First-principles data

* Fe3AlN4 (space group P-43m): HSE06 computed lowest direct bandgap 2.67 eV